DFT results

[r2SCAN+rVV10] Rb3Sr2Te6U (space group C2/m): conduction-band effective mass = 4.30 mₑ
[r2SCAN] TiPd9Al2 (space group P4/mmm): ε″ (interband, 0.5 eV) = 55, ε″ (interband, 0.75 eV) = 49, ε″ (interband, 1 eV) = 29, ε″ (interband, 1.25 eV) = 37, ε″ (interband, 1.5 eV) = 38, ε″ (interband, 2 eV) = 41
[r2SCAN] AgIrY3 (space group Fmmm): hyperbolic window width = 0.00 eV, average interband contribution to Im(ε) in the 800–2500 nm range = 37
[r2SCAN] COTi4 (space group I41md): occupation n_3d per Ti atom = 2.8, barycentre of the filled part of the Ti 3d band referenced to the Fermi energy = -1.95 eV, occupation n_2p per C atom = 3.4, barycentre of the filled part of the C 2p band referenced to the Fermi energy = -3.86 eV, occupation n_2p per O atom = 4.9, barycentre of the filled part of the O 2p band referenced to the Fermi energy = -7.70 eV
[r2SCAN] Nb2Ru3Sc (space group P4/mmm): volume-normalized absorption cross section of a small nanosphere in water (400–700 nm) = 7.8 μm²/μm³, volume-normalized absorption cross section of a small nanosphere in water (700–1350 nm) = 4.1 μm²/μm³
[r2SCAN+rVV10] KYGa2I6 (space group R3): occupation n_5p per I atom = 5.3, iodine 5p band centre (filled states only, valence band top at zero) = -2.51 eV
[r2SCAN] N2SiTi3 (space group P63/mmc): real part of the dielectric function at 633 nm = -13, imaginary part of the dielectric constant at a wavelength of 633 nm = 20
[r2SCAN+U] CoLi4O6Si (space group C2): E_f = -2.22 eV per atom
[r2SCAN+rVV10] C12H8N2O4Se (space group C2/c): calculated energy gap = 1.73 eV
[r2SCAN shifted to the HSE06 gap] Tl2MgSnO6 (space group R3): ordinary refractive index at 589 nm = 2.41, refractive index n in the crystallographic c direction at λ = 589 nm = 2.30
[r2SCAN+rVV10] Sr4AuBi2Sb2 (space group C2/m): occupation n_5d per Au atom = 9.8, barycentre of the filled part of the Au 5d band referenced to the Fermi energy = -5.34 eV, occupation n_6s per Bi atom = 1.9, barycentre of the filled part of the Bi 6s band referenced to the Fermi energy = -10.86 eV, occupation n_6p per Bi atom = 4.1, barycentre of the filled part of the Bi 6p band referenced to the Fermi energy = -2.36 eV
[HSE06] HfO2 (space group Pbca): calculated smallest direct band-gap energy E_g,dir = 5.66 eV, calculated E_g^SOC = 5.66 eV, calculated lowest direct energy gap with spin–orbit effects = 5.66 eV [measured: HfO2 (amorphous): band gap 5.7 eV (electron energy loss spectroscopy); HfO2 (phase not stated): smallest direct gap 5.9 eV]
[r2SCAN shifted to the HSE06 gap] INiO6Rh (space group P-31c): ordinary refractive index at 589 nm = 2.57, refractive index n in the crystallographic c direction at λ = 589 nm = 2.25
[r2SCAN] SmScGe2O7 (space group C2): E(VB) − E(VB−1) = 0.14 eV
[r2SCAN] Ag3Ba2Ga4Mg (space group P-4m2): electronic DOS at the Fermi energy = 0.64 per eV per atom
[r2SCAN+rVV10] AgH3Rb2 (space group Fmmm): E_f = -0.13 eV per atom
[r2SCAN+rVV10 shifted to the HSE06 gap] C15H12AgN3O3S (space group P-1): energy at which direct absorption first reaches 1 per micrometre = 3.42 eV, calculated absorption onset relative to the band gap = 0.04 eV, energy at which direct absorption first reaches 10 per micrometre = 3.55 eV, α_direct at λ = 589 nm = 0.00 per μm, maximum theoretical PV efficiency for a 0.5-micrometer-thick absorber (direct absorption only) = 1.1 %
[r2SCAN shifted to the HSE06 gap] magnesium dichromate (MgCr2O7) (space group P21): refractive index at 589 nm nearly normal to the bc plane = 2.12, n (λ = 589 nm, E at 7° to c) = 2.13, refractive index along the b axis at 589 nm = 2.17
[r2SCAN+rVV10] Ba5Fe4S11 (space group Pmn21): B/G = 2.62, compressional wave velocity = 3.92 km s⁻¹, transverse wave speed c_T = 1.97 km s⁻¹, average sound velocity = 2.21 km s⁻¹, θ_D = 223 K, theoretical minimum κ_L = 0.50 W/m·K
[r2SCAN+U+rVV10] Cl6CrNi (space group P-31m): hyperbolic window width = 0.00 eV, average interband contribution to Im(ε) in the 800–2500 nm range = 1.9
[r2SCAN] Fe2PtTa (space group I-4m2): volume-normalized absorption cross section of a small nanosphere in water (400–700 nm) = 9.3 μm²/μm³, volume-normalized absorption cross section of a small nanosphere in water (700–1350 nm) = 4.0 μm²/μm³
[r2SCAN] MoMn2Pt9 (space group P4/mmm): bare plasma frequency ω_pl = 3.99 eV, RMS Fermi velocity = 3.69 ×10⁵ m/s, resistivity–mean free path product (ρλ) = 12.9 ×10⁻¹⁶ Ω m², smallest principal plasma frequency = 2.67 eV, largest principal plasma frequency = 4.51 eV, product of resistivity and electron mean free path along the most favourable axis = 10.3 ×10⁻¹⁶ Ω m²
[r2SCAN+U+rVV10] CsI6TiTl2 (space group P1): mean Ti spin magnetic moment including the spin polarization it induces = 1 μB
[r2SCAN+rVV10] As4Ba3Sb2Sr3 (space group P-62m): average volume of barium atoms by Bader partitioning = 30.9 Å3, average volume of strontium atoms by Bader partitioning = 21.6 Å3, average volume of antimony atoms by Bader partitioning = 50.4 Å3, average volume of arsenic atoms by Bader partitioning = 41.4 Å3